DFT results

| Crystal | Space group | Functional | Result |
|---|---|---|---|
| tetragonal AgCu2SbS4 | No. 121 | PET-MAD-S 1.6 (machine-learned potential) | shear modulus (VRH average) 22.00 GPa; modulus of elasticity (Hill average) 59.60 GPa; C11 87.00 GPa; C12 61.22 GPa; C13 59.08 GPa; C33 82.97 GPa |
| trigonal Y6O6TeS2 | No. 162 | MACE-MPA-0 (machine-learned potential) | shear modulus (VRH average) 54.03 GPa; modulus of elasticity (Hill average) 136.1 GPa; C11 155.3 GPa; C12 61.46 GPa; C13 58.50 GPa; C33 182.5 GPa |
| tetragonal MoW8 | No. 139 | MACE-MPA-0 (machine-learned potential) | shear modulus (VRH average) 148.5 GPa; modulus of elasticity (Hill average) 391.7 GPa; C11 581.8 GPa; C12 250.6 GPa; C13 250.1 GPa; C33 579.3 GPa |
| TiMo2CrN4 | P3m1 | MACE-MPA-0 (machine-learned potential) | shear modulus (VRH average) 159.1 GPa; modulus of elasticity (Hill average) 414.5 GPa; C11 538.9 GPa; C12 225.1 GPa; C13 247.7 GPa; C33 652.2 GPa |
| rhombohedral RbK2Cu3Bi2 | No. 166 | PET-MAD-S 1.6 (machine-learned potential) | shear modulus (VRH average) 11.14 GPa; modulus of elasticity (Hill average) 28.31 GPa; C11 33.76 GPa; C12 13.17 GPa; C13 13.87 GPa; C33 36.44 GPa |
| tetragonal Mg4Au3In | No. 123 | PET-OMat-S (machine-learned potential) | shear modulus (VRH average) 24.15 GPa; modulus of elasticity (Hill average) 64.87 GPa; C11 115.9 GPa; C12 31.66 GPa; C13 62.75 GPa; C33 76.70 GPa |
| hexagonal Hf5AlC2 | No. 187 | PET-OMat-S (machine-learned potential) | shear modulus (VRH average) 77.74 GPa; modulus of elasticity (Hill average) 193.5 GPa; C11 249.9 GPa; C12 71.35 GPa; C13 64.60 GPa; C33 235.8 GPa |
| monoclinic Ti2Rh2MgZn | No. 12 | MACE-MPA-0 (machine-learned potential) | shear modulus (VRH average) 43.32 GPa; modulus of elasticity (Hill average) 117.4 GPa; Poisson's ratio (Voigt–Reuss–Hill average) 0.355; polycrystalline longitudinal sound velocity 5.260 km/s; aggregate shear-wave velocity VS 2.495 km/s; θD from the mean sound velocity 334.8 K |